Simulation summary

RPA on RPBE's orbitals, for r2SCAN+rVV10's lowest face gives ZnTe (F-43m) a RPA surface energy of 0.39 J/m². r2SCAN gives intermetallic La₃Au₄In₇ (C2/m) a bulk elastic modulus of 78 GPa. r2SCAN predicts that the (0001) surface of InTi4N3 (P63/mmc) has a workfunction of 4.48 eV. r2SCAN gives hafnium tantalum nitride (Hf₂TaN₄) (Fd3̄m) a cell volume per atom of 12.7 A^3/atom. r2SCAN predicts that LTT La₂CoO₄ has a modulus of rigidity (G) of 35 GPa and an E of 96 GPa. HSE06, as a correction to r2SCAN+rVV10 gives the (100) surface of Cu3VO4 (I-42m) (remark: a learned potential puts a cut that couldn't be used 0.29 J/m² lower; the crystal distorts in a learned potential) an IP_HSE06 of 6.80 eV and an electron affinity χ of the lowest-energy surface calculated with HSE06 of 4.98 eV. r2SCAN+rVV10 predicts that the (001) surface of PbHfS3 (Pnma) has a surface formation energy of 0.30 J/m². r2SCAN predicts that lanthanum magnesium silicide (LaMgSi₂) (I4₁/amd) has a magnetization M of 0.00 μ_B/atom. the study of doping limits (r2SCAN, against HSE06's band edges) gives erbium protactinium oxide (ErPaO₄) (P4/mmm) an n-type pinning energy below the CBM of -0.14 eV and a p-type doping limit above the VBM of 1.46 eV. r2SCAN gives a (101̄0)-oriented D019 WIr₃ surface (P6₃/mmc) a surface formation energy of 3.07 J/m². G₀W₀@r2SCAN (with r2SCAN's spin-orbit coupling added) gives C1 N2 O1 Sr2 (R3̄m) a smallest direct bandgap in single-shot GW (G₀W₀) with spin–orbit effects of 6.19 eV and a lowest direct bandgap relative to the fundamental bandgap (one-shot GW with spin-orbit interaction) of 0.33 eV. r2SCAN gives Ca1 Fe1 La1 O6 Sn1 (Pc) a largest atom-resolved magnetic moment of 3.92 μ_B, a saturation magnetic polarisation Js of 0.00 T and an energy of the lowest non-ferromagnetic order relative to the ferromagnetic state of -30 meV per magnetic atom. r2SCAN+rVV10 predicts that Al1 As1 Se1 Zn1 (R3m) has a theoretical smallest valence-to-conduction band separation at the same k-point of 1.99 eV. revTPSS predicts that tantalum rhodium germanide (Ta₁₅Rh₄₀Ge₈) (Cm) has a formation energy of -0.62 eV per atom. r2SCANh predicts that Be15 S8 Se8 Sn1 (Cm) (no spin) has a density of 3.58 g/cm3. r2SCAN gives a neutral missing Cd atom (VCd) in calcium cadmium arsenide (CaCd₂As₂) (P3̄m1) a change in net spin moment caused by a single vacancy of 0.00 μ_B. r2SCAN predicts that zinc beryllium sulfide (ZnBeS₂) (R3m) has a cell volume per atom of 17.0 A^3/atom. r2SCAN+rVV10 gives Co1 Na1 O4 P1 (Pnma) a formation energy of -2.15 eV per atom. r2SCAN gives the (100) surface of lautite (CuAsS) a surface formation energy of 0.46 J/m². r2SCAN gives ferroelectric LiTaO3 (R3c) a theoretical smallest valence-to-conduction band separation at the same k-point of 4.39 eV. Experimentally, it has a smallest direct gap of 4.9 eV (298 K). r2SCAN predicts that a (001)-oriented intermetallic Fe₅Pd surface (Cmmm) has a surface formation energy of 2.17 J/m². r2SCAN gives S3 Sb1 Sc1 (Pnma) a formation energy of -1.25 eV per atom. r2SCAN predicts that Ba3La4O9 (Cc) has a cell volume per atom of 17.7 A^3/atom. r2SCAN gives silver zinc indium sulfide (AgZn₃InS₅) (P1) a bulk elastic modulus of 70 GPa. r2SCAN+rVV10 predicts that Ag2ZnSnTeS3 (Cm) has a density of 5.30 g/cm3, a formation energy with respect to competing phases of 80 meV atom⁻¹ and an atomisation energy per atom of 3.29 eV per atom. r2SCAN+rVV10 gives intermetallic TbAgAl₃ (I4̄m2) (remark: 4f moments left out) a magnetization M of 0.00 μ_B/atom. r2SCAN gives a (011)-oriented Ba1 Cu1 Si1 Te3 surface (Pc) a surface formation energy of 0.23 J/m². r2SCAN+rVV10 gives RuGa31Sb24As8 (Cm) a modulus of rigidity (G) of 35 GPa and an E of 88 GPa. r2SCAN gives the (112) surface of scandium copper silicide (ScCu₆Si₂) (P4/mmm) a surface formation energy of 1.46 J/m². r2SCAN gives a (011̄2)-oriented intermetallic Fe₈Al surface (R3̄) a workfunction of 4.18 eV. r2SCAN predicts that AgMn31N32 (I4/mmm) has a largest atom-resolved magnetic moment of 3.45 μ_B, a saturation magnetic polarisation Js of 0.10 T, an absolute spin polarisation at the Fermi level of 2 % and an energy of the lowest non-ferromagnetic order relative to the ferromagnetic state of -116 meV per magnetic atom. r2SCAN gives intermetallic SmCuIn (P6̄2m) a density of 8.37 g/cm3, a formation energy with respect to competing phases of -24 meV atom⁻¹ and a DOS(EF) of 0.50 per eV per atom.